Simulation summary

WO3 in the amorphous state, reaction W-O + HCl → W-Cl + H-O of one molecule with one W-O bond, at one 1.7 Å bond picked for a low transition state, with the attacked W bonded to 5 O, and the leaving O to 1 W, at the transition state
functional: r2SCAN+rVV10
remark: a learned potential made the glass; other bonds change too; its cells are open ones, with large voids; the attacked bond doesn't fully break
distance from the attacked W to the leaving O: 1.75 Å
distance from the attacked W to the molecule's Cl: 3.76 Å
distance from the molecule's Cl to the transferred H: 1.41 Å
distance from the leaving O to the transferred H: 1.39 Å